According to DFT (r2SCAN), an O atom (bonded to 2 In and 1 Ga; to 3 In and 1 Ga without the defect; 2.24 Å from the defect) at an O vacancy (charge +2; the missing O was bonded to 3 In and 1 Ga; nearest metals In at 2.1 Å, Ga at 2.3 Å, In at 2.5 Å, In at 3.0 Å and Ga at 3.3 Å) in amorphous InGaZnO4 (remark: not checked against measurements; a learned potential made the glass; includes a lasting rearrangement of the glass; without the cell's charged background, about 0.2 eV higher per unit of positive charge; with the core hole its sign may differ) has an initial-state O 1s core-level binding energy shift relative to the O average in the defect-free film of -0.04 eV and an initial-state oxygen 1s core-electron binding energy minus that of the same atom without the defect of 0.52 eV.